Simulation summary

With r²SCAN+rVV10, we obtain for HgGeMoBr₆ (P1̄) an average volume per atom of 30 Å³ per atom.

With r2SCAN, we obtain for CdBe₂O₃ (Imm2) an average volume per atom of 9 Å³ per atom.